Computed values

With r²SCAN+rVV10, we obtain for trimethylaluminium adsorbed on bare Cu(111) slab (0.88 nm² cell) a molecular adsorption energy (negative if bound) of -1.10 eV.
Calculations on the aqueous cleavage of the Si-Si bond of SiH2(OH)-SiH2BH3⁻ (a cluster model of boron-doped silicon) by HF (3 further explicit waters, etchant at 1 mol/L, associative path) with DLPNO-CCSD(T)/CBS//B3LYP-D4 plus ωB97M-V/SMD solvation (remark: this method missed its lab check) yield a Gibbs energy barrier at 25 °C (largest rise from the reactants or any minimum reached first) of 144.2 kJ/mol and a log10 of the Eyring rate per bond in s⁻¹ (25 °C, 1 mol/L of etchant) of -12.5.
With harmonic transition-state theory on RPBE//rev-vdW-DF2, we obtain for AlH2Cl* ⟶ AlHCl* + H* at the Al-terminated (110) facet of γ-phase TiAl a log10 of the backward rate constant in s⁻¹ (300 °C, per site at unit coverages) of 9.0 and a log10 of the reaction probability per collision from the gas (300 °C) of 0.0.
With r²SCAN ΔSCF on r²SCAN+rVV10 geometries, we obtain for a surface Ta atom (bonded to 5 N, and to O of the adsorbate; 0.5 Å below the adsorbate-free surface's top heavy atom; one of 2 alike) beside reacted acetylacetone (enol) (split into C5H7O (on Ta) and OH (on Ta)) on bare cubic TaN(100), distorted (coverage 0.65 per nm²) (remark: its lab check passed, but had no case like this; the thin slab distorts; the surface is metastable, as it has a lower form; the slab is probably too thin, so it may be 0.4 eV off; its calibration, in a metal, may not carry over; other products may be lower) a core-level Ta 4f7/2 binding energy (from the Fermi level, calibrated to one measured line) of 24.12 eV.
Calculations on an M-phase (P21/c) HfO2 (-111) film with 5 layers of metal ions and vacuum on both sides (at +1.5% biaxial strain, bare) with r²SCAN+rVV10 (remark: not checked against measurements) yield a mean bond length in cation layer 1 (counted from the surface, mean of both faces) of 2.118 Å, a mean bond length in cation layer 2 (counted from the surface, mean of both faces) of 2.135 Å and a mean bond length in cation layer 3 (counted from the surface, mean of both faces) of 2.134 Å.
Calculations on F on O's site in monoclinic ZrO2 (P21/c) (charge 0, spin 1/2, on the O site with 3 Zr at a mean 2.09 Å, about C1 symmetry, nucleus: F with 3 Zr at 2.19 to 2.28 Å and 1 O at 2.49 Å, part of the defect, 2.22 Å from the atom with the most spin) with HSE06 hybrid DFT (remark: in a test radical the isotropic part was over 25% off the all-electron value) yield an isotropic ¹⁹F hyperfine coupling a of 6.19 MHz and an axial ¹⁹F hyperfine coupling b (A∥ = a + 2b) of 6.54 MHz.
With HSE06 ΔSCF on r²SCAN+rVV10 geometries, we obtain for a surface In atom (bonded to 3 P, and to O of the adsorbate; 0.5 Å below the adsorbate-free surface's top heavy atom) beside intact adsorbed EtOH on InP(110) (clean surface) (coverage 0.68 per nm²) (remark: its lab check passed, but had no case like this) a core-level In 3d5/2 binding-energy shift (relative to the substrate's own line) of 0.11 eV.
Calculations on Si-N bond breaking by H2O (aqueous, Si3N4 cluster model Si(NH2)2F-NHSiH3) (3 further explicit waters, in pure water, an alternative to the lowest path found, associative path) with DLPNO-CCSD(T)/CBS//B3LYP-D4 plus ωB97M-V/SMD solvation (remark: this method missed its lab check; the vibrations don't confirm a saddle; ωB97M-V's Si-N barriers are far below those from measured etch rates) yield a Gibbs energy barrier at 25 °C (largest rise from the reactants or any minimum reached first) of 74.7 kJ/mol.